{"compound": "tetragonal Ti2SiSb3", "space_group": "No. 115", "system": "Cd on the Sb site (9-fold site), substituted fraction x = 1/12", "method": "rMS-RPBEl", "remark": "doubtful: it includes the strain energy of another functional's geometry", "substitutional energy [eV]": 1.23}
{"compound": "monoclinic diantimony triselenide", "space_group": "No. 14", "system": "two-dimensional (2D) nanosheet, 2-layer stack", "measured": "bulk Sb2Se3 (Pnma): band gap = 1.16 eV (indirect, optical absorption threshold)", "method": "HSE06+D3(BJ)", "theoretical energy band gap [eV]": 1.60}
{"compound": "monoclinic In2SnBi2", "space_group": "No. 12", "system": "Mg on the In site (2-fold site), substituted fraction x = 1/12", "method": "GGA-PBEsol", "a [Å]": 9.461, "unit-cell edge length b [Å]": 5.602, "c-axis length [Å]": 11.42, "mean dopant-site bond length (CN = 2) [Å]": 3.047, "per-atom volume change ΔV/V_0 [%]": -0.413}
{"compound": "tetragonal MgAg2SiS4", "space_group": "No. 121", "system": "neutral Ag antisite on the Mg site, vs. pure elements, 32 atoms/cell", "method": "PBEsol+D3(BJ)", "remark": "doubtful: it includes the strain energy of another functional's geometry", "formation energy E_f [eV]": 3.08}
{"compound": "rhombohedral Ga2NAs (11-20) surface", "space_group": "No. 160", "system": "slab thickness = 5.4 Å", "method": "PET-OMAD-S (machine-learned potential)", "surface formation energy [J m⁻²]": 0.50}
{"compound": "tetragonal GaSn2Sb (110) surface", "space_group": "No. 122", "system": "slab thickness = 9.0 Å", "method": "GGA-PBEsol", "remark": "doubtful", "density of states N(E) averaged over approximately E_F ± 0.2 eV [states/eV per atom]": 0.191}
{"compound": "BaCu2Al", "space_group": "P63/mmc", "system": "(10-10) surface, 11.1 Å film", "method": "PET-OMat-S (machine-learned potential)", "surface formation energy [J m⁻²]": 0.92}
{"compound": "orthorhombic La2Rh4GaSn3", "space_group": "No. 21", "system": "Bi on the Sn site (4-fold site), substituted fraction x = 1/9", "method": "r2SCAN+SOC", "remark": "doubtful: it includes the strain energy of another functional's geometry", "substitutional energy [eV]": 0.64}
{"compound": "VCrPd6", "space_group": "P4/mmm", "system": "neutral Cr-on-Pd antisite (next to 4 Cr and 8 Pd), 32-atom cell", "method": "HSEsol", "density of states N(E) averaged over approximately E_F ± 0.4 eV [states/eV per atom]": 0.578, "near-E_F spin polarization [%]": 31.30, "net magnetic moment of the simulation cell (spin only) [μ_B]": 26.36, "maximum local spin moment [μ_B]": 3.699}
{"compound": "trigonal Sc3RuGa3Ge2", "space_group": "No. 157", "system": "neutral Sc interstitial, calculated in a cell of 54 atoms", "method": "r²SCAN", "largest displacement magnitude among host-lattice atoms [Å]": 2.691}
{"compound": "orthorhombic PdCuAg6", "space_group": "No. 69", "method": "r²SCAN", "remark": "doubtful", "density of states N(E) averaged over approximately E_F ± 0.4 eV [states/eV per atom]": 0.307}
{"compound": "triclinic V2CrS6", "space_group": "No. 2", "system": "In on the Cr site, substituted fraction x = 1/4", "method": "SOGGA11", "remark": "doubtful: it includes the strain energy of another functional's geometry", "substitutional energy [eV]": 2.39}